[r2SCAN's bands fitted to HSE06's (with spin-orbit coupling)] Be2PbGeAs4 (space group I-4, #82): Eg used (HSE06+SOC) = 0.30 eV
[r2SCAN's bands fitted to HSE06's (with spin-orbit coupling)] wurtzite CdTe (space group P6_3mc, #186): Eg used (HSE06+SOC) = 1.32 eV
[r2SCAN's bands fitted to HSE06's (with spin-orbit coupling)] ordered PbTe0.5S0.5 (space group R-3m, #166): Eg used (HSE06+SOC) = 0.32 eV
[r2SCAN's bands fitted to HSE06's (with spin-orbit coupling)] Ga4Te3 (space group Pnnm): Eg used (HSE06+SOC) = 0.56 eV
[r2SCAN's bands fitted to HSE06's (with spin-orbit coupling)] skippenite (Bi2TeSe2) (space group R-3m, #166): Eg used (HSE06+SOC) = 0.19 eV
[r2SCAN's bands fitted to HSE06's (with spin-orbit coupling)] CdGeO3 (space group C2/c, #15): Eg used (HSE06+SOC) = 3.26 eV
[r2SCAN's bands fitted to HSE06's (with spin-orbit coupling)] La2GaN3 (space group C2/c, #15): Eg used (HSE06+SOC) = 2.64 eV
[r2SCAN's bands fitted to HSE06's (with spin-orbit coupling)] La2ZnO4 (space group Pnma, #62): Eg used (HSE06+SOC) = 4.36 eV
[r2SCAN's bands fitted to HSE06's (with spin-orbit coupling)] CaI2 (space group P-3m1): Eg used (HSE06+SOC) = 4.06 eV
[r2SCAN's bands fitted to HSE06's (with spin-orbit coupling)] chalcopyrite LiGaTe2 (space group I-42d): Eg used (HSE06+SOC) = 2.24 eV
[r2SCAN's bands fitted to HSE06's (with spin-orbit coupling)] CdBe2Se3 (space group Cc, #9): Eg used (HSE06+SOC) = 3.23 eV
[r2SCAN's bands fitted to HSE06's (with spin-orbit coupling)] CaBi4O9 (space group P2/c, #13): Eg used (HSE06+SOC) = 2.38 eV
[r2SCAN's bands fitted to HSE06's (with spin-orbit coupling)] MgIn2GeN4 (space group Pmn2_1, #31), temperature: 300, bands: hse06, carriers: holes, doping: 19: Eg used (HSE06+SOC) = 2.22 eV
[r2SCAN's bands fitted to HSE06's (with spin-orbit coupling)] CaSc2Te4 (space group P2/m, #10): Eg used (HSE06+SOC) = 0.54 eV
[r2SCAN's bands fitted to HSE06's (with spin-orbit coupling)] AsSe2 (space group P21), temperature: 600, bands: hse06, carriers: holes, doping: 19: Eg used (HSE06+SOC) = 0.97 eV
[r2SCAN's bands fitted to HSE06's (with spin-orbit coupling)] ZrSnO4 (space group P2/c, #13), temperature: 900, bands: hse06, carriers: holes, doping: 19: Eg used (HSE06+SOC) = 5.30 eV